DFT results

Crystal  Symmetry  System  Method  Remark  top zone-centre optical mode [cm⁻¹]
AgCdCuPbSe₂Te₂  P1, triclinic  -  PET-MAD-S 1.6 (machine-learned potential)  without LO-TO splitting  196
Cu₃InS₄Sr  Ama2, orthorhombic  -  PET-OMat-S (machine-learned potential)  without LO-TO splitting  332
TiWNiAl5  P2  -  PET-OMat-S (machine-learned potential)  without LO-TO splitting  396
Al₃Co₂Cu  P3m1, trigonal  -  SevenNet-0 (machine-learned potential)  without LO-TO splitting  352
Cu₃Ni₃Ti₂  R32, rhombohedral  -  MACE-MPA-0 (machine-learned potential)  without LO-TO splitting  311
BaMn₂Si₂  I4/mmm, tetragonal  -  MACE-MPA-0 (machine-learned potential)  doubtful: it relaxed to a cell whose proportions differ from the given one's by over 8%; without LO-TO splitting  319
Ag₂CuMg₃Y₃  P-62m, hexagonal  -  PET-MAD-S 1.6 (machine-learned potential)  without LO-TO splitting  239
AlTe₆Ti₃  R-3, rhombohedral  -  PET-OMat-S (machine-learned potential)  without LO-TO splitting  259
Fe₂SbZr  P6₃/mmc, hexagonal  -  PBEsol  not the ground state; without LO-TO splitting  253
Sr2CoGe  R3m  -  PBEsol  without LO-TO splitting  236
HfMo₄N₂Si  P-6m2, hexagonal  -  HSE06  without LO-TO splitting  479
CCrN₄Zr₄  I4mm, tetragonal  -  SevenNet-l3i5 (machine-learned potential)  without LO-TO splitting  593
Gd2Cu2In  P4/mbm  -  MACE-MPA-0 (machine-learned potential)  without LO-TO splitting  167
ordered Ga₀.₂₅Al₀.₇₅As  P-43m, cubic  -  PBEsol  without LO-TO splitting  371
F₆LiPtRb  P312, trigonal  -  PBEsol  without LO-TO splitting  582
PrRhNiSnSb  P4/nmm  -  PET-OMat-S (machine-learned potential)  without LO-TO splitting  246
ordered In₀.₅Ga₀.₅S₀.₅Te₀.₅  Ima2, orthorhombic  -  PET-OMat-S (machine-learned potential)  without LO-TO splitting  273
α-NbO₂  I4₁/a, tetragonal  -  r²SCAN  without LO-TO splitting  777
Ba₄BiO₈Y  Cmmm, orthorhombic  -  SevenNet-0 (machine-learned potential)  without LO-TO splitting  635
TiTaW3  Fmm2  -  MACE-MPA-0 (machine-learned potential)  without LO-TO splitting  218
V5Ru4Co  P4/mmm  -  PET-OMat-S (machine-learned potential)  without LO-TO splitting  267
PdSi₃  Pmmn, orthorhombic  -  PET-OMat-S (machine-learned potential)  without LO-TO splitting  393
AlNaS₂  P-3m1, trigonal  -  SevenNet-0+D3(BJ) (machine-learned potential)  without LO-TO splitting  447
Fe₃Pd₃Pt₂  R-3m, rhombohedral  -  MACE-MPA-0 (machine-learned potential)  not the ground state; without LO-TO splitting  229
ordered Mg₀.₄Cd₀.₂Zn₀.₄O  I-4m2, tetragonal  -  PBEsol  without LO-TO splitting  611
Pd₆Si  P4/mmm, tetragonal  -  r²SCAN  without LO-TO splitting  363
BiIn  P4/nmm, tetragonal  biaxially strained by +1.5% in the (100) plane  MACE-MPA-0 (machine-learned potential)  without LO-TO splitting  112
Co4PtGe4  I4/mmm  -  MACE-MPA-0 (machine-learned potential)  without LO-TO splitting  230
ZnPb3O4  Amm2  -  MACE-MPA-0 (machine-learned potential)  without LO-TO splitting  430
Bi₂CuNaO₂Se₂  P-4m2, tetragonal  -  PBEsol  without LO-TO splitting  406
Ca₂N  R-3m, rhombohedral  -  HSE06+D3(BJ)  without LO-TO splitting  434
Na₂O₃Pt  C2/m, monoclinic  -  PBEsol  without LO-TO splitting  570